First-principles data

- monoclinic K4P4O8N4H4·4H2O (P2_1/c, #14): r2SCAN calculated direct band gap 5.03 eV
- monoclinic Li3SmBi2S6 (C2/m, #12): HSE06 (remark: 4f levels left out) calculated direct band gap 2.91 eV
- orthorhombic Ba2Bi2O7 (Imma, #74): GW (G0W0 from r2SCAN) calculated direct band gap 1.90 eV, quasiparticle weight at the valence band maximum 0.70, quasiparticle renormalization factor Z at the CBM 0.76, calculated Eg^SOC 1.68 eV, calculated smallest same-k valence-to-conduction gap with SOC 1.93 eV
- trigonal NaLaEuF6 (P3, #143): r2SCAN calculated direct band gap 0.65 eV
- monoclinic Rb2SnAsH (P2_1/m, #11): HSE06 calculated direct band gap 1.09 eV, calculated Eg^SOC 1.08 eV, calculated smallest same-k valence-to-conduction gap with SOC 1.08 eV
- cubic PuBe4H12 (Im-3, #204): HSE06 calculated direct band gap 3.33 eV
- cubic Fr2NiH6 (Fm-3m, #225): HSE06 calculated direct band gap 4.49 eV, calculated Eg^SOC 4.34 eV, calculated smallest same-k valence-to-conduction gap with SOC 4.34 eV
- monoclinic K2ZrRe2N6 (C2/m, #12): HSE06 calculated direct band gap 2.07 eV, calculated Eg^SOC 1.40 eV, calculated smallest same-k valence-to-conduction gap with SOC 2.04 eV
- alpha-trimagnesium diantimonide: GW (G0W0 from r2SCAN) calculated direct band gap 2.10 eV, quasiparticle weight at the valence band maximum 0.77, quasiparticle renormalization factor Z at the CBM 0.78, calculated Eg^SOC 0.84 eV, calculated smallest same-k valence-to-conduction gap with SOC 1.99 eV; vs expt.: band gap = 0.82 eV (α, 298 K)
- rhombohedral TlTbIn2Cl6 (R3, #146): HSE06 (remark: 4f levels left out) calculated direct band gap 3.89 eV, calculated Eg^SOC 3.61 eV, calculated smallest same-k valence-to-conduction gap with SOC 3.73 eV
- monoclinic ZrTeS4 (P2/m, #10): HSE06 calculated direct band gap 1.58 eV, calculated Eg^SOC 1.40 eV, calculated smallest same-k valence-to-conduction gap with SOC 1.49 eV
- monoclinic Na3Ta2NbN6 (C2/m, #12): HSE06 calculated direct band gap 2.43 eV, calculated Eg^SOC 2.05 eV, calculated smallest same-k valence-to-conduction gap with SOC 2.43 eV
- BaZnP (C2/m): HSE06 calculated direct band gap 0.52 eV, calculated Eg^SOC 0.07 eV, calculated smallest same-k valence-to-conduction gap with SOC 0.52 eV
- tetragonal BiGa2Te4 (I4/m, #87): HSE06 calculated direct band gap 1.04 eV
- rhombohedral KCo2SbCl8 (R-3, #148): HSE06 calculated direct band gap 3.81 eV, calculated Eg^SOC 3.70 eV
- triclinic Na2AgSrF8 (P-1, #2): HSE06 calculated direct band gap 1.51 eV
- monoclinic KVOF4 (P2_1/c, #14): HSE06 calculated direct band gap 5.44 eV, calculated Eg^SOC 5.44 eV
- monoclinic NaMn6(P3O10)(P2O7)2 (P2_1/m, #11): HSE06 calculated direct band gap 5.26 eV
- monoclinic C8H8ClNO (Cc, #9): HSE06 calculated direct band gap 4.60 eV, calculated Eg^SOC 4.55 eV
- InSnVF6 (P1): HSE06 calculated direct band gap 3.08 eV, calculated Eg^SOC 3.00 eV
- tetragonal PbPdF4 (I4/mcm, #140): HSE06 calculated direct band gap 3.38 eV, calculated Eg^SOC 2.87 eV, calculated smallest same-k valence-to-conduction gap with SOC 3.19 eV
- monoclinic BaPt2S4 (P2_1/m, #11): HSE06 calculated direct band gap 2.31 eV, calculated Eg^SOC 2.13 eV, calculated smallest same-k valence-to-conduction gap with SOC 2.27 eV
- Bi4V2O11 (P1): r2SCAN+rVV10 calculated direct band gap 3.13 eV, calculated Eg^SOC 2.85 eV
- monoclinic K3Ra2UO6 (C2/m, #12): HSE06 calculated direct band gap 3.06 eV